[HSE06@PBE] rhombohedral ordered Cs0.5Na0.5Cl [No. 166], (11-20) face, thickness t = 11.1 Å: computed Eg^dir = 5.417 eV
[HSE06] rhombohedral ordered Ga0.6Al0.4P [No. 160]: computed Eg^dir = 2.661 eV